1. D022-MgAl3 in I4/mmm: HSEsol computed band gap E_g 0.00 eV
2. Pb2ZrO2Se2 in I4/mmm, under uniaxial strain of +3% in the [110] direction: DD-r2SCANH computed band gap E_g 1.94 eV
3. C16H6S6 in C2/c: DD-r2SCANH computed band gap E_g 2.69 eV
4. zincblende Si0.5Ge0.5 in F-43m: rMS-RPBEl computed band gap E_g 0.85 eV; vs experimental value: Si0.5Ge0.5 (alloy, amorphous): optical gap = 1.43 eV (film, hydrogenated a-Si,Ge:H, about 50 at.% Ge, magnetron sputtered, Tauc plot)
5. RhIn3 in Pnma, at 4 GPa: r2SCAN computed band gap E_g 0.00 eV
6. KPbTa2O6 in Fm-3m, under uniaxial strain of -2% in the [110] direction: r2SCAN computed band gap E_g 0.00 eV
7. C5BCl2MnO5 in Fdd2, pressurized to 3 GPa: optB88-vdW computed band gap E_g 3.52 eV
8. La3CuTiS7 in P63: PBEsol computed band gap E_g 1.56 eV
9. Nb3B4 in Immm: HSE12s computed band gap E_g 0.00 eV; vs experimental value: band gap = 0 eV (metallic, no gap)
10. Sc2CF2 in P-3m1: vdW-DF-cx computed band gap E_g 0.96 eV
11. Sr6AsP2At3 in C2/c: HSE06 computed band gap E_g 2.32 eV
12. palladium monotelluride in P63mc: HSEsol (remark: doubtful: it relaxed to a cell whose proportions differ from the given one's by over 8%) computed band gap E_g 0.00 eV; vs experimental value: PdTe (NiAs type, P63/mmc): band gap = 0 eV (a metal, no gap)
13. Ti2ZrSe2Te4 in P3m1, -0.8% biaxial strain in the (0001) plane: rVV10 computed band gap E_g 0.00 eV
14. C4H12Pb in Pnma: HSE06+D3(BJ) computed band gap E_g 5.32 eV
15. SrLa2Cu3Ag3 in P-62m, under uniaxial strain of +1.6% in the [11-20] direction: TPSS computed band gap E_g 0.00 eV
16. Ba2RuZnO6 in Fm-3m: HSE06 (remark: not the ground state) computed band gap E_g 0.00 eV